Simulation summary

formula & space group & system & method & enthalpy of solution of Lu substituting for Ta [eV] & Ta-site substitutional solution enthalpy of Lu at solute saturation [eV] & relaxation volume of Lu on the Ta site [Å³] \\
\hline
Ta4CN & C2/m & dilute Lu solute & r²SCAN & -0.44 & 0.99 & 4.6 \\
Ta & Im-3m & dilute Lu solute & r²SCAN & 1.50 & 1.50 & 6.6 \\